DFT results

Rh(CH2CHCH)_ads → Rh_ads + CH2CHCH_ads on rhodium (211) by rev-vdW-DF2 (remark: the saddle has no imaginary mode on a rigid slab) -> r(Rh···C) of the scissile bond in the transition structure 2.85 angstrom, transition-state net Bader charge of the adsorbate -0.29 e, change in forward activation energy on including zero-point energy -0.03 eV
Rh(CO)2* → Rh(CO)* + CO* on Al/Rh-terminated RhAl(110) by rev-vdW-DF2 -> r(Rh···C) of the scissile bond in the transition structure 2.63 angstrom, magnitude of the imaginary frequency at the transition state in the rigid-slab approximation 139 1/cm, transition-state net Bader charge of the adsorbate -1.17 e, change in forward activation energy on including zero-point energy -0.03 eV